DFT results

Within DFT-r2SCAN, the (10-10) surface of Y2ZrN3 [P-3m1] (8.7 Å film) is found to have an E_vac − EF of 3.41 eV.

Neutral antisite Ga on the Ir sublattice (GaIr) (site 1 of 3) in La₂Ir₄CuGa₃ [P-4m2] (30-atom host supercell, chemical potentials taken from the elemental phases) was studied in PET-MAD-S 1.6 (machine-learned potential), where its E_f equals 0.61 eV.

K₄Ag₂SbBi [Amm2] was studied in DFT-PBEsol, where its electron effective mass equals 0.31 m_e.

Within DFT-r2SCAN, Os substituting for Fe (next to 8 Fe) in D03 Fe3Ga [Fm-3m] (1 in 24) is found to have an energy of substitution of 0.80 eV.